tetragonal Ta$_{4}$N$_{3}$ (I4/mmm, #139), Rh$_{N}$ center, ordered-vacancy NaCl-type structure, most stable of the symmetry-inequivalent sites
functional: PBEsol on r2SCAN geometries
remark: not checked against measurements
E$_{sol}$(Rh) vs. bulk Rh and N$_{2}$: 6.96 eV

CH$_{3}$CC adsorbed on the Co/Si-terminated CoSi$_{2}$(110) surface
functional: RPBE//rev-vdW-DF2
remark: the same calculation in rev-vdW-DF2 missed its lab check
formation energy relative to CH$_{4}$(g) and H$_{2}$(g): 4.36 eV

perovskite SrZrO3 with 2 In for Zr and 1 O vacancy in 8 formula units, lowest arrangement found, stress-free, space group Pm
functional: r2SCAN+rVV10
remark: not checked against measurements
effective coordination number of Zr: 6
largest zirconium shift from the ideal position: 0.04 Å
mean In–X distance (X = bonded atom): 2.099 Å
shortest In bond length: 2.032 Å
effective coordination number of In: 5
largest indium shift from the ideal position: 0.11 Å

an extra Ni atom in amorphous AlN, Fermi level at mid-gap
functional: r2SCAN+rVV10 on r2SCAN geometries
remark: not checked against measurements; a learned potential made the glass
preferred charge state: 0.00 e

Ru (P6$_{3}$/mmc, #194), ordered alloy with Ta on 1 of 16 Ru sites, neutral Ru$_{15}$Ta supercell, space group P$\bar{6}$m2
functional: DFT-r2SCAN
remark: good to about 1 Å³
volume change per Ta atom relative to the pure host: 3.9 Å³

amorphous Ga-Zn oxide (Ga:Zn = 1:5), Zn atom (bonded to 4 O at 1.96 to 2.06 Å) (the 2nd highest in coupling of 3 such), defect-free, quenched sample 4
functional: LAK on r2SCAN geometries
remark: such values missed their lab check; a learned potential made the glass
⁶⁷Zn quadrupolar coupling constant C_Q: 20.4 MHz

β-Si3N4(0001) with 6.0 NH2 and 6.0 NH per nm², reaction N-H* + AlH3(NEtMe2) → N-AlH2(NEtMe2)* + H2 (first ligand exchange), 1.50 nm² cell
functional: HSE06-D3(BJ)//r2SCAN+rVV10 with a ωB97M-V cluster correction
remark: r2SCAN+rVV10 missed its lab check on barriers
ΔE‡ relative to the adsorbed reactants: 1.18 eV
E$_{TS}$ relative to the separated reactants: 0.30 eV
reverse barrier from the adsorbed products: 1.20 eV

complex between the products TaH$_{3}$(CH$_{3}$O)$_{2}$ and CH$_{3}$OH of the gas-phase TaH$_{2}$(CH$_{3}$O)$_{3}$ + H$_{2}$ protolysis, S = 0
functional: ωB97X-D3(BJ)
entropy relative to the separated reactants at 298 K and 1 bar: -117.9 J/(mol K)
Hirshfeld partial charge summed over the first reactant's atoms: -0.01 e

Be/Zr co-doped rocksalt AlN with 12.5% Be and 12.5% Zr on the cation sites, fully relaxed, single Al$_{36}$Be$_{6}$Zr$_{6}$N$_{48}$ SQS
functional: HSE06 on r2SCAN+rVV10 geometries
remark: not checked against measurements
valence band offset relative to the wurtzite phase (anion-aligned): 0.21 eV
conduction band minimum relative to that of the wurtzite phase, anion-aligned: -0.13 eV

the second transition state in the aqueous oxidation of the Si-Si bond of Si(SiH3)2F-SiH3 (a cluster model of silicon) by H2O2 with F⁻, 3 further explicit waters, etchant at 1 mol/L, its parts already together, multistep oxidation; at this point: Si-O forms, Si-Si breaks, O-O breaks and 2 H transfers
functional: B3LYP-D4/C-PCM
d(Si–Si) for the bond to the leaving group: 2.473 Å
magnitude of the imaginary wavenumber: 388 cm⁻¹

amorphous silicon oxycarbide with 9% C and no H (modelled as Si42C10O64), reaction Si-C + HBr → Si-Br + H-C of one molecule with one Si-C bond, at one 1.97 Å bond picked for a low transition state, with the attacked Si bonded to 2 O and 2 C, and the leaving C to 4 Si at angles of 84°, 104° and 129° to the bond
functional: r2SCAN+rVV10
remark: this method missed its lab check on reaction energies; the glass is a bond-switching model
reaction Gibbs energy at 25 °C and 1 bar partial pressure of each gas: 1.07 eV
reaction Gibbs energy at 400 °C and 1 bar partial pressure of each gas: 1.69 eV
reaction Gibbs energy at 900 °C and 1 bar partial pressure of each gas: 2.49 eV

gas-phase dissociative electron attachment e⁻ + Ge(Me-amd)2 → Ge(Me-amd) + Me-amd⁻, Me-amd: N,N'-dimethylacetamidinato
functional: r2SCAN-D4//ωB97X-D3(BJ)
remark: not checked against measurements
0 K thermochemical limit for the reaction: 1.27 eV